Computed values

1 ML H(fcc)/Ru(0001), surface Ru atom (bonded to H and 12 Ru; 2.1 Å below the adsorbate-free surface's top heavy atom; one of 3 alike) beside reacted SiI4 (split into I3Si (on Ru) and I (on Ru)), coverage 0.99 per nm² by r2SCAN ΔSCF on r2SCAN+rVV10 geometries (remark: its lab check passed, but had no case like this; other products may be lower) → core-level Ru 3d5/2 binding energy (from the Fermi level, calibrated to one measured line) 280.05 eV, core-level Ru 3d5/2 binding-energy shift (relative to the substrate's own line) 0.06 eV, initial-state part of the Ru 3d5/2 shift (relative to the substrate's own line) 0.09 eV, final-state (screening) part of the Ru 3d5/2 shift (relative to the substrate's own line) -0.03 eV
bare (110) face of RuAl, surface Ru atom (bonded to 6 Al and 4 Ru, and to C and Ga of the adsorbate; 0.2 Å above the adsorbate-free surface's top heavy atom) beside reacted GaMe3 (split into CH3Ga (on Ru), CH3 (on Ru) and CH3 (on Al and Ru)), coverage 1.00 per nm² by r2SCAN ΔSCF on r2SCAN+rVV10 geometries (remark: its lab check passed, but had no case like this; its calibration, in a metal, may not carry over; other products may be lower) → core-level Ru 3d5/2 binding energy (from the Fermi level, calibrated to one measured line) 279.00 eV